First-principles data

HSE06 gives Al on Hf's site next to F on O's site in monoclinic HfO2 in P21/c (charge +1, spin 1/2, on the O site with 3 Hf at a mean 2.08 Å, about C1 symmetry, nucleus: O with 3 Hf at 2.12 to 2.21 Å and 1 O at 2.40 Å, with the most spin) (remark: a lower, rearranged state exists) a principal ¹⁷O hyperfine value (smallest in size) of 56.8 MHz, a principal ¹⁷O hyperfine value (middle in size) of 57.6 MHz, a principal ¹⁷O hyperfine value (largest in size) of -278 MHz and a core-polarization part of the isotropic ¹⁷O hyperfine coupling of 95.6 MHz. HSE06 predicts that a vacancy of O next to a vacancy of Si in α-quartz SiO2 in P3221 (charge +1, spin 1/2, about C1 symmetry, nucleus: O with 1 O at 1.32 Å and 1 Si at 1.89 Å, 1.32 Å from the atom with the most spin) (remark: this charge is never the stable one) has a principal ¹⁷O hyperfine value (smallest in size) of 25.6 MHz, a principal ¹⁷O hyperfine value (middle in size) of 30.5 MHz, a principal ¹⁷O hyperfine value (largest in size) of -204 MHz and a core-polarization part of the isotropic ¹⁷O hyperfine coupling of 63.1 MHz.